With DFT-r2SCAN, we obtain for Rh5AgSn2 (I4_1/amd) a rigidity modulus of 71 GPa and a Young's modulus of 189 GPa.